Simulation summary

BaInGeH (space group R3m) by r2SCAN+rVV10 → ρ 5.57 g/cm^3, cohesive energy (E$_{coh}$) 3.29 eV/atom, density of states at the Fermi energy 0.034 per eV per atom
monoclinic YZrNi$_{2}$ (space group P2$_{1}$/m, #11) by DFT-r2SCAN → ρ 6.79 g/cm^3, decomposition energy (negative if stable) 11 meV atom⁻¹, cohesive energy (E$_{coh}$) 5.18 eV/atom, density of states at the Fermi energy 0.68 per eV per atom
hexagonal LaNiSb (space group P6$_{3}$/mmc, #194) by DFT-r2SCAN → ρ 7.42 g/cm^3, decomposition energy (negative if stable) 55 meV atom⁻¹, cohesive energy (E$_{coh}$) 4.68 eV/atom, density of states at the Fermi energy 0.34 per eV per atom
tetragonal BaRh$_{2}$B$_{2}$ (space group I4/mmm, #139) by DFT-r2SCAN → ρ 6.92 g/cm^3, decomposition energy (negative if stable) -43 meV atom⁻¹, cohesive energy (E$_{coh}$) 5.62 eV/atom, density of states at the Fermi energy 0.22 per eV per atom
UCu4Al8 (space group I4/mmm) by DFT-r2SCAN → ρ 6.00 g/cm^3, decomposition energy (negative if stable) -19 meV atom⁻¹, cohesive energy (E$_{coh}$) 4.11 eV/atom, density of states at the Fermi energy 0.26 per eV per atom; vs lab value: density 5.89 g/cm³ (CeMn4Al8 type, pycnometry)
orthorhombic GeI$_{2}$ (space group Pmmn, #59) by r2SCAN+D4 → ρ 4.95 g/cm^3
monoclinic SnP$_{2}$O$_{6}$ (space group C2, #5) by r2SCAN+rVV10 → ρ 3.74 g/cm^3, cohesive energy (E$_{coh}$) 5.23 eV/atom; vs lab value: SnP2O6 (amorphous): density 3.38 g/cm³ (296 K)
tetragonal BiOCl (space group P4/nmm) by optB86b-vdW → ρ 7.68 g/cm^3; vs lab value: density 7.72 g/cm³ (tetragonal, 298 K)
tetragonal Ti$_{2}$CuCd (space group P4mm, #99) by DFT-r2SCAN → ρ 6.86 g/cm^3, decomposition energy (negative if stable) 18 meV atom⁻¹, cohesive energy (E$_{coh}$) 3.66 eV/atom, density of states at the Fermi energy 0.34 per eV per atom
orthorhombic SrPdH (space group Cmcm, #63) by DFT-r2SCAN → ρ 5.93 g/cm^3, cohesive energy (E$_{coh}$) 3.28 eV/atom, density of states at the Fermi energy 0.287 per eV per atom
monoclinic Cu$_{5}$Zn$_{2}$Sc$_{2}$S$_{8}$ (space group Pm, #6) by DFT-r2SCAN → ρ 4.34 g/cm^3, decomposition energy (negative if stable) 23 meV atom⁻¹, cohesive energy (E$_{coh}$) 4.17 eV/atom, density of states at the Fermi energy 0.14 per eV per atom
hexagonal SrNiO$_{3}$ by r2SCAN+U → ρ 5.44 g/cm^3, decomposition energy (negative if stable) 17 meV atom⁻¹
cubic Na$_{2}$Ca$_{3}$Pd$_{8}$Pb$_{3}$ (space group Pm$\bar{3}$m, #221) by r2SCAN+rVV10 → ρ 8.83 g/cm^3, cohesive energy (E$_{coh}$) 3.79 eV/atom, density of states at the Fermi energy 0.467 per eV per atom
hexagonal TaZnB$_{4}$ (space group P6/mmm, #191) by DFT-PBE → ρ 8.46 g/cm^3, decomposition energy (negative if stable) 148 meV atom⁻¹, cohesive energy (E$_{coh}$) 5.89 eV/atom, density of states at the Fermi energy 0.31 per eV per atom
CdMo6S8 (space group R-3) by DFT-r2SCAN → ρ 5.66 g/cm^3, decomposition energy (negative if stable) -2 meV atom⁻¹, cohesive energy (E$_{coh}$) 4.68 eV/atom, density of states at the Fermi energy 0.62 per eV per atom
tetragonal HgBeGeS$_{4}$ (space group I$\bar{4}$, #82) by DFT-r2SCAN → ρ 4.63 g/cm^3, decomposition energy (negative if stable) 27 meV atom⁻¹, cohesive energy (E$_{coh}$) 3.41 eV/atom
monoclinic Ba$_{5}$Pd$_{3}$H$_{2}$ (space group C2/m, #12) by DFT-r2SCAN → ρ 5.39 g/cm^3, cohesive energy (E$_{coh}$) 3.21 eV/atom, density of states at the Fermi energy 0.475 per eV per atom
monoclinic Hf$_{2}$Ti$_{2}$NbSn$_{3}$ (space group C2/m, #12) by DFT (LDA) → ρ 9.79 g/cm^3, density of states at the Fermi energy 0.72 per eV per atom
trigonal RbTa(AsO$_{4}$)$_{2}$ (space group P$\bar{3}$, #147) by DFT-r2SCAN → ρ 4.47 g/cm^3, decomposition energy (negative if stable) -11 meV atom⁻¹, cohesive energy (E$_{coh}$) 5.10 eV/atom
monoclinic CoSbTe (space group P2$_{1}$/c, #14) by r2SCAN+rVV10 → ρ 8.26 g/cm^3, decomposition energy (negative if stable) -23 meV atom⁻¹, cohesive energy (E$_{coh}$) 3.63 eV/atom, density of states at the Fermi energy 0.21 per eV per atom; vs lab value: CoSbTe (marcasite type, Pnnm): density 8.11 g/cm³ (298 K, X-ray density)
orthorhombic YTeI (space group Pmmn, #59) by rev-vdW-DF2 → ρ 5.04 g/cm^3, decomposition energy (negative if stable) 5 meV atom⁻¹
rhombohedral BaTiO$_{3}$ by DFT-r2SCAN → ρ 5.94 g/cm^3, decomposition energy (negative if stable) -40 meV atom⁻¹, cohesive energy (E$_{coh}$) 6.44 eV/atom; vs lab value: BaTiO3 (tetragonal, P4mm): density 6.02 g/cm³ (calculated from crystal structure)
tetragonal Rb$_{2}$NaAgH$_{4}$ (space group I$\bar{4}$, #82) by DFT-r2SCAN → ρ 3.30 g/cm^3, cohesive energy (E$_{coh}$) 2.02 eV/atom
DyCoSi (space group Pnma) by DFT-r2SCAN → ρ 8.37 g/cm^3, decomposition energy (negative if stable) 37 meV atom⁻¹, density of states at the Fermi energy 0.65 per eV per atom
cotunnite (PbCl$_{2}$) by r2SCAN+rVV10 → ρ 5.89 g/cm^3, decomposition energy (negative if stable) 16 meV atom⁻¹, cohesive energy (E$_{coh}$) 3.36 eV/atom; vs lab value: density 5.85 g/cm³ (specific gravity), cohesive energy 191.2 kcal/mol (experimental atomization energy per formula unit)
orthorhombic InO(OH) (space group Pmn2$_{1}$, #31) by DFT-r2SCAN → ρ 6.12 g/cm^3, decomposition energy (negative if stable) -3 meV atom⁻¹, cohesive energy (E$_{coh}$) 4.18 eV/atom; vs lab value: density 6.25 g/cm³ (X-ray density)
AlB2-type ThAl$_{2}$ by DFT-r2SCAN → ρ 6.75 g/cm^3, cohesive energy (E$_{coh}$) 4.88 eV/atom, density of states at the Fermi energy 0.15 per eV per atom; vs lab value: density 6.822 g/cm³ (X-ray density)
orthorhombic Y$_{5}$Pd$_{2}$Tl (space group Cmcm, #63) by DFT-r2SCAN → ρ 6.83 g/cm^3, decomposition energy (negative if stable) 82 meV atom⁻¹, cohesive energy (E$_{coh}$) 4.41 eV/atom, density of states at the Fermi energy 0.96 per eV per atom
monoclinic CrRh$_{2}$Te$_{4}$ (space group C2/m, #12) by r2SCAN+rVV10 → ρ 7.98 g/cm^3, decomposition energy (negative if stable) 16 meV atom⁻¹, cohesive energy (E$_{coh}$) 4.06 eV/atom, density of states at the Fermi energy 0.34 per eV per atom
EuScSb (space group I4/mmm) by DFT-r2SCAN → ρ 6.17 g/cm^3, decomposition energy (negative if stable) -22 meV atom⁻¹, cohesive energy (E$_{coh}$) 3.95 eV/atom, density of states at the Fermi energy 0.63 per eV per atom
monoclinic Sr$_{4}$Ca$_{2}$Se$_{3}$Cl$_{6}$ (space group C2/m, #12) by r2SCAN+rVV10 → ρ 3.39 g/cm^3, decomposition energy (negative if stable) 70 meV atom⁻¹, cohesive energy (E$_{coh}$) 4.51 eV/atom
rock-salt YO by DFT-PBE → ρ 6.21 g/cm^3, cohesive energy (E$_{coh}$) 6.43 eV/atom, density of states at the Fermi energy 0.41 per eV per atom